Calculated properties

1. HfW3N2 in P4mm, point defect Bi_W (site 3 of 3), dopant: Bi, 4.17%: DFT-r2SCAN mean density of states in a window of roughly ±0.4 eV centred on E_F 0.283 states/eV per atom